Calculated properties

| crystal | symmetry | theory | mean distance from Fe to its 2 nearest neighbours [Å] |
|---|---|---|---|
| Fe2MnScC | P4/mmm | PBEsol | 1.912 |